- amorphous indium zinc oxide with an atomic In:Zn ratio of 2:1, O atom (bonded to 3 In and 1 Zn; 3.80 Å from the defect) at an O vacancy (charge 0; the missing O was bonded to 1 In and 3 Zn; nearest metals Zn at 1.9 Å, In at 2.2 Å, Zn at 2.3 Å, Zn at 2.3 Å and In at 3.3 Å): r2SCAN meta-GGA (remark: such values missed their lab check; a learned potential made the glass; includes a lasting rearrangement of the glass) quadrupole coupling C_Q of ¹⁷O -2.12 MHz, field-gradient asymmetry η 0.73
- amorphous SiO2 slab with 2.1 –OSiMe3/nm² and 2.1 OH/nm² on its surface, C atom (in C11H20O2; bonded to 2 C and O) of reacted 2,2,6,6-tetramethyl-3,5-heptanedione (enol) (turned into C12H23O2 (with CH3 from the slab, on Si)), θ = 0.69 nm⁻²: HSE06 ΔSCF on r2SCAN+rVV10 geometries (remark: its lab check passed, but had no case like this; one small patch, and a learned potential made the glass; the surface is metastable, as it has a lower form; other products may be lower) core-level C 1s binding energy (from the vacuum level of the adsorbate-free surface, calibrated to one measured line) 290.63 eV
- monoclinic HfO2 [P21/c], aluminum-scandium pair (Al_Hf–Sc_Hf), charge -1, spin 1/2, about C1 symmetry, nucleus: Al with 6 O at 1.84 to 2.18 Å, part of the defect, 1.87 Å from the atom with the most spin: HSE06 hybrid DFT (remark: this charge is never the stable one) quadrupole coupling eQVzz/h of ²⁷Al -4.33 MHz, field-gradient asymmetry η 0.31, net spin on the atom (in its Voronoi cell) -0.005 electrons, net s spin on the atom (in its PAW sphere) -0.002 electrons, net p spin on the atom (in its PAW sphere) -0.003 electrons, net d spin on the atom (in its PAW sphere) -0.001 electrons
- surface reaction CH2(ads) + O(ads) → CH(ads) + OH(ads) on Ir(100): harmonic transition-state theory on RPBE//rev-vdW-DF2 log10 of the backward rate constant in s⁻¹ (300 °C, per site at unit coverages) 1.6
- hydroxylated α-Al2O3(0001), with 5.1 terminal OH and 5.1 bridging OH per nm², surface O atom (bonded to 2 H and Al; donating an H bond to O; 0.1 Å below the adsorbate-free surface's top heavy atom) beside reacted HBr (split into Br (on Al) and H (on O)), coverage 0.73 per nm²: r2SCAN on r2SCAN+rVV10 geometries (remark: other products may be lower) Bader charge of O (ground state) -1.44 e, Bader charge of O (with the core hole, counting its charge) -0.92 e
- bixbyite-structure Y2O3(111) fluorinated to 3.1 F per nm², reaction Y* + 3 F* + 2 H2(g) → Y vacancy + YH2F(g) + 2 HF(g) at a top Y atom (originally bonded to 3 O and 3 F), surface area of 1.94 nm² per cell: HSE06-D3(BJ)//r2SCAN+rVV10 (remark: r2SCAN+rVV10 missed its lab check on which materials etch) overall reaction energy per atom removed 13.10 eV
- gas-phase abstraction MoH2(EtCp)2 + H → MoH(EtCp)2 + H2: ωB97X-D3(BJ) Mo-H distance (reacting bond in the first reactant) 1.67 Å, Mo-H Mayer bond order (reacting bond in the first reactant) 0.84, Hirshfeld charge on the Mo in the first reactant 0.35 e
- amorphous LaAlO3, reaction Al-O + H2 → Al-H + H-O of one molecule with one Al-O bond, at one 1.81 Å bond picked as typical, with the attacked Al bonded to 5 O, and the leaving O to 2 Al and 1 La at angles of 114° and 125° to the bond: r2SCAN+rVV10 (remark: this method missed its lab check on reaction energies; a learned potential made the glass; other bonds change too; the search is unsure in glasses with a metal; the attacked bond doesn't fully break) free energy of reaction (each gas at 1 bar, 25 °C) 2.15 eV, free energy of reaction (each gas at 1 bar, 400 °C) 2.67 eV, free energy of reaction (each gas at 1 bar, 900 °C) 3.38 eV
- the reaction Co(Me-amd)2(g) + 5/4 SiH4(g) → Co(s) + 5/4 [CH3][N]1[SiH]2[N]([CH3])[C]12[CH3](g) + 3/2 CH2NH(g) + 3/2 CH4(g), Me-amd: N,N'-dimethylacetamidinate: optB88-vdW//rev-vdW-DF2 (remark: this method missed its lab check, putting depositions too far uphill) electronic reaction energy -0.21 eV, reaction free energy with each gas at 1 bar (200 °C) -1.56 eV, reaction free energy with each gas at 1 bar (300 °C) -1.86 eV, reaction free energy with each gas at 1 bar (400 °C) -2.15 eV
- Al3Ni2 [P-3m1], nitrogen hopping between interstitial positions, in the (001) plane, along the fastest direction, NH3 and H2 at 1 bar each, hypothetical dilute solid solution with no compound phases: PBEsol + harmonic transition-state theory on rescaled r2SCAN geometries and vibrations (remark: not checked against measurements; the lowest interstitial has a host atom off its site, which may take a high barrier to reach; in the undisturbed crystal it would dissolve less, bind to vacancies more strongly and perhaps move faster; the barrier within one plane is at rougher settings; one hop wasn't confirmed by a DFT saddle, so a barrier may be higher; reaching this path from the most stable site may cost more) log10 of the permeability in atoms/(m s) (100 °C) -5.3, log10 of the permeability in atoms/(m s) (400 °C) 7.3, log10 of the permeability in atoms/(m s) (800 °C) 13.4
- amorphous In-Ga-Zn oxide (In:Ga:Zn = 1:3:6), Zn atom (bonded to 3 O; to 4 O without the defect; 2.76 Å from the defect) at an O vacancy (charge +2; the missing O was bonded to 4 Zn; nearest metals Zn at 2.1 Å, Zn at 2.6 Å, Zn at 2.8 Å, Zn at 2.9 Å and Ga at 3.5 Å): LAK on r2SCAN geometries (remark: such values missed their lab check; a learned potential made the glass) quadrupole coupling C_Q of ⁶⁷Zn 54.0 MHz
- reaction Ni(tmeda)Cl2* → Ni(CH3N(CH3)CH2CHN(CH3)CH3)Cl2* + H* on Al/Ni-terminated NiAl(110) precovered with 3.0 CH3CH(CH2)CH3 per nm², 1.64 nm² cell, tmeda: tetramethylethylenediamine: harmonic transition-state theory on RPBE//rev-vdW-DF2 (remark: the layer rearranges into a higher form than its reference, and a lower one may exist; may be too fast, as any rise to the separated fragments isn't counted; may be bound too weakly, as this method favours another spin; the reactant is unbound in this method, so this means little) log10 of the forward rate constant in s⁻¹ (200 °C) -24.8, log10 of the forward rate constant in s⁻¹ (300 °C) -18.3, log10 of the forward rate constant in s⁻¹ (400 °C) -13.8
- amorphous gallium zinc oxide with an atomic Ga:Zn ratio of 2:1, O atom (neighbours Ga at 1.90 Å (which has 4 O), Ga at 1.90 Å (4 O), Ga at 2.01 Å (5 O), Zn at 2.22 Å (5 O); 2.72 Å from the defect) at an O vacancy (charge +2; the missing O was bonded to 2 Ga and 1 Zn; nearest metals Zn at 2.4 Å, Ga at 2.5 Å, Ga at 2.8 Å, Ga at 2.9 Å and Zn at 3.3 Å): LAK on r2SCAN geometries (remark: such values missed their lab check; a learned potential made the glass) quadrupole coupling C_Q of ¹⁷O 4.32 MHz, field-gradient asymmetry η 0.35
- baddeleyite (ZrO2), carbon-gallium pair (C_O–Ga_Zr), charge +1, at a 3-fold site of O, C1 symmetry, local vibrational mode: the highest of 2: PBEsol at r2SCAN's lattice (remark: its lab check passed, but had no case like this; the structure may be metastable in r2SCAN) harmonic wavenumber 1004 cm-1
- H_O (one H on an O site) in amorphous In-Ga-Mg oxide with In:Ga:Mg = 1:1:1, q = +1, H–In = 1.78 Å, nearest O at 2.57 Å from H: r2SCAN meta-GGA (remark: a learned potential made the glass; this method's wavenumbers just missed their lab check) highest harmonic wavenumber of H 1562 cm-1, Bader charge of H -0.44 e
- Mn substituting for Al at the coincidence interface of Al-terminated θ-CuAl2(001) with Ta-terminated WC-type TaN(0001), one solute atom per 1.08 nm², matched at 3:15 surface cells, rotated by 15°, TaN strained by 0.1% and -3.7%: DFT (PBEsol) (remark: not checked against measurements; an idealized interface, with no sites tried inside the TaN) segregation energy from a substitutional site in bulk CuAl2 (negative if bound) (most stable site) -0.43 eV
- P-4m2 phase of GaAlAs2 in which selenium substitutes for 6.25% of the arsenic atoms (1.4×10²¹ dopants per cm³), ordered alloy, neutral dopants in a periodic supercell, undoped r2SCAN lattice parameters, without SOC: LAK on r2SCAN geometries (remark: not checked against measurements) number of free electrons per dopant 1
- shorted metal-ferroelectric-metal structure of Pca2_1 ZrO2(001) with Mo(110) as top and bottom electrodes, 8 cation planes thick, bcc Mo strained to fit the film, abrupt single-domain model, polarization counted from cubic fluorite, with 1/2 O removed for each outermost cation at its top interface, polarized away from the top interface: TASK on r2SCAN+rVV10 geometries (remark: not checked against measurements) shift of the top interface's electron barrier from the stoichiometric interface's -0.09 eV
- amorphous oxide with a metal composition of In:Ga:Zn = 1:1:4, O atom (bonded to 1 In, 2 Ga and 1 Zn; 2.59 Å from the defect) at interstitial H (charge -1; as H on metal; nearest metals Zn at 1.6 Å, Ga at 2.2 Å, Ga at 2.6 Å, Ga at 3.0 Å and Zn at 3.1 Å): r2SCAN meta-GGA (remark: such values missed their lab check; a learned potential made the glass; usually not the lowest form at this charge; includes a lasting rearrangement of the glass; the sign means little, as η is near 1) quadrupole coupling C_Q of ¹⁷O 2.20 MHz, field-gradient asymmetry η 0.93
- an Al vacancy near the interface of SiO2 on the polar faces of Al0.25Ga0.75N, 5.9 Å into the Al0.25Ga0.75N from interface 1, the metal face, (0001), of Al0.25Ga0.75N against SiO2, at a site bonded to 4 N: HSE06 hybrid DFT (remark: one site in one model; the defect moves or rebonds away from this site; this method missed its lab check) isotropic N-14 hyperfine coupling of the atom with the most spin (charge state +2) 51.9 MHz
- breaking of the silicon–nitrogen bond of Si(CH3)2(NH2)-NHSiH3, a cluster mimicking SiCN, by the F⁻ anion with the NH4⁺ cation in water, explicit solvation by 3 extra waters, 1 molar etchant in preassociated form, associative channel: ωB97M-V/C-PCM//B3LYP-D4 (remark: this method missed its lab check; in ωB97M-V/SMD it lies below a neighboring minimum, so is no barrier from that side) Gibbs energy of the second transition state relative to the separated reactants (Si-N breaks, 25 °C) 38.7 kJ/mol
- (2×1) Si0.5Ge0.5(100) with one chlorine atom chemisorbed on each atom of the surface dimers, etch step (*Si)SiCl3 + *Ge-Cl → *Si-*Ge + SiCl4(g), where the two that stay were already bonded before the step (SiCl4 leaving, with a neighbour's Cl; once the site has reacted with 2 HCl), 1.22 nm² cell, at the silicon atom that initially has bonds of 2.04, 2.04 and 2.04 Å to chlorine and 2.38 Å to silicon and loses the 2.38 Å bond: HSE06-D3(BJ)//r2SCAN+rVV10 (remark: includes the strain of a crowded layer; its k-points omit Γ, so the gap may be too wide; may include the relief of strain in an etched pit; one random arrangement of the alloy) calculated gap of the thin slab with its surface states (after the step, with any gaseous product gone) 1.52 eV, highest occupied level of the slab (after the step, with any gaseous product gone, relative to vacuum) -6.48 eV, lowest unoccupied level of the slab (after the step, with any gaseous product gone, relative to vacuum) -4.96 eV
- SiH3(NMe2) adsorbed on bare zinc-blende ZnS(110), adsorbed as the whole molecule, 0.82 per square nanometre: rev-vdW-DF2//r2SCAN+rVV10 (remark: the same calculation in r2SCAN+rVV10 missed its lab check) adsorption energy (negative if bound) -0.84 eV
- 0.5 ML O(3-fold hollow)/Mo(110)-(2×1), O atom (in C9H21O3Ti; bonded to C and Ti, and to Mo of the surface) of reacted Ti(OiPr)4 (split into C9H21O3Ti (on Mo and O) and C3H7O (on Mo)), θ = 0.55 nm⁻²: r2SCAN on r2SCAN+rVV10 geometries (remark: other products may be lower) Bader charge of O (ground state) -1.18 e, Bader charge of O (with the core hole, counting its charge) -0.75 e, adsorbate's gain of Bader electrons with the core hole (which overstates the charge transfer) 0.51